Calculated properties

Calculations on threefold-coordinated Si atom bonded to two N and one O, close to the Si₄O₅N₂/Si(001) interface (1.9 Å into the amorphous Si4O5N2 from interface 1, total charge +1, reaction: Si-H + H on an anion → bare Si + H2) with HISS (remark: one path at one site in one model; the bonds that change differ from those named; the reactants have a lower arrangement; not checked against measurements) yield an Ea,fwd of 1.16 eV and a reaction energy of -0.04 eV.
Calculations on the dissociation of adsorbed SiClF into adsorbed SiCl and F on Si/Ti-terminated C54 TiSi₂(131) (a < b < c setting) with rev-vdW-DF2 (remark: not checked against measurements) yield a surface reaction energy ΔE, each adsorbate in its own cell of -0.26 eV.
With transition-state theory on ωB97M-V//r²SCAN+rVV10, we obtain for the reaction Ru(tmm)(CO)3 → Ru(tmm)(CO)2* + CO (Ru(tmm)(CO)3 = tricarbonyl(trimethylenemethane)ruthenium) at a full inhibitor layer of butanal (bound by butanal → C4H8O*; 0.9 per nm²) on a-Si₃N₄ with 4.3 NH₂/nm² and 4.3 NH/nm² (supercell area 1.16 nm², p_gas = 10 Pa) (remark: not checked against measurements; its edge-sharing tetrahedra may be unusually reactive; one patch of a glass that a learned potential made; the slab has a lower form; with estimated vibrations) an Arrhenius activation energy for desorption of the gaseous product at 250 °C of 0.30 eV and a log10 k_des (k_des in s⁻¹) for the gaseous product at 250 °C of 11.4.
With hybrid DFT (HSE06), we obtain for an aluminum interstitial (Alᵢ) in cubic diamond (carbon) (lowest-energy state along the hop path) (remark: the same calculation in r2SCAN missed its lab check) a triply degenerate eigenvalue of the elastic dipole tensor (q = +3, EF = Ev, > 0 for dilatation of the crystal) of 41.5 eV.
With transition-state theory on HSE06-D3(BJ)//r²SCAN+rVV10, we obtain for the reaction O-H* + Ru(C6H6)(chd) → O-Ru(C6H6)(chd·H)* (Ru(C6H6)(chd) = (benzene)(1,3-cyclohexadiene)ruthenium) on a-Al₂O₃ slab with 7.2 surface OH per nm² (supercell area 1.11 nm², p_gas = 10 Pa) (remark: r2SCAN+rVV10 missed its lab check on sticking probabilities; a lower path may exist; includes a surface proton's move; one patch of a glass that a learned potential made; other bonds change too; the product can fall back, so it assumes a further step that takes 1 s; the slab has a lower form) a log10 of the net rate per site in s⁻¹ at 150 °C, ignoring competing reactions of -7.0, a log10 of the net rate per site in s⁻¹ at 250 °C, ignoring competing reactions of -8.6, a log10 of the net rate per site in s⁻¹ at 350 °C, ignoring competing reactions of -9.6 and a log10 of the net rate per site in s⁻¹ at 450 °C, ignoring competing reactions of -10.4.
With PBEsol + Boltzmann transport with a constant mean free path, we obtain for hexagonal Nb₅Ge₃ (relaxed using the r2SCAN functional) (remark: not checked against measurements) a transverse orbital magnetoresistance Δρ/ρ at Bλ = 100 T nm (averaged over three axes) of 5.3 %, a transverse orbital magnetoresistance Δρ/ρ at Bλ = 1000 T nm (averaged over three axes) of 96 %, an orbital Δρ∥/ρ0 averaged over three axes at Bℓ = 100 T·nm of 2.5 % and an orbital Δρ∥/ρ0 averaged over three axes at Bℓ = 1000 T·nm of 38 %.
With rev-vdW-DF2, we obtain for a 5-atom Mo cluster on hydroxylated monoclinic HfO2(-111), with 2.3 terminal OH and 2.3 bridging OH per nm² (no reaction with the surface) (remark: the same calculation in r2SCAN+rVV10 missed its lab check; rests on an intact structure that is metastable against reacting with the surface; the flat form isn't level) an energy of the heaped or upright form less the flat-lying form of -0.89 eV.
Calculations on the reaction Ru(Me-amd)2(CO)2* + H* → Ru(Me-amd)(CO)2* + HMe-amd* on Ru(0001) precovered with 10.1 H per nm² (1.59 nm² cell, HMe-amd: N,N'-dimethylacetamidine, Me-amd: N,N'-dimethylacetamidinate) with rev-vdW-DF2 (remark: this method missed its lab check on clean surfaces' barriers; the search may have missed a lower arrangement of the layer; the clean surface's value is doubtful; the barrier may be too low, as DFT didn't follow the whole path; DFT didn't follow the whole path; the clean surface's cell may differ in width) yield a coverage-induced shift of the transition-state energy from its clean-surface value, both relative to the gas phase of 0.80 eV.
With DFT (r2SCAN), we obtain for O vacancy in amorphous In–Ga–Zn–O with a cation ratio In:Ga:Zn of 1:3:6 (realization no. 4 of the 154-atom cell, electron chemical potential at the CBM, atomic reference ½O₂) (remark: a learned potential made the glass; not checked against measurements) a formation energy of the most favorable site in the 0 charge state of 2.79 eV.
With scalar-relativistic r²SCAN, we obtain for the isolated neutral Xe–Re diatomic system (different orbitals for different spins, lowest state found) a net number of unpaired electrons at 2.6 Å of 5, a net number of unpaired electrons at 2.8 Å of 5, a net number of unpaired electrons at 3 Å of 5, a net number of unpaired electrons at 3.25 Å of 5, a net number of unpaired electrons at 3.5 Å of 5 and a net number of unpaired electrons at 3.75 Å of 5.
With binary-encounter-Bethe (BEB) theory on Hartree-Fock orbitals with an ωB97M-V threshold, we obtain for gaseous Al(PH3) (name: (phosphine)aluminium) (remark: not checked against measurements) a peak total electron-impact ionisation cross-section of 10.5 Å² and a peak position of the electron-impact ionization cross section of 44 eV.
Calculations on an N atom (in C6H18HfN3; bonded to 2 C and Hf, and to Rh of the surface; one of 2 alike) of the adsorbed product of the step Hf(NMe2)4 → Hf(NMe2)3* + NMe2* on clean Rh(111) surface (θ = 1.01 nm⁻²) with PBEsol ΔSCF on r²SCAN+rVV10 geometries (remark: not checked against measurements; the product may have lower forms) yield a N 1s CLS (reference: N bonded to 2 C and Hf in gaseous Hf(NMe2)4, adsorbate-free surface WF added) of 0.78 eV.